Simulation summary

With DFT (LDA), we obtain for a neutral missing Gd atom (VGd) in GdCu4In (#216) (24-atom cell) (remark: doubtful) a total spin moment ms of the cell of 21.26 μB and a maximum site-projected spin moment of 6.925 μB. Calculations on the YbPb(101) surface (#123) (5.5 Å film) with MS-PBEl yield a vacuum work function of 3.3 eV. With r²SCAN+rVV10, we obtain for a freestanding sheet of PbSnTe2 (#38) (3 layers) (remark: doubtful) an electron affinity χ of 3.2 eV. Calculations on the La2AlSi(010) surface (#38) (4.5 Å film) with hybrid DFT (HSE06) (remark: doubtful) yield a density of states within about 0.2 eV of the Fermi energy of 0.955 states/eV per atom.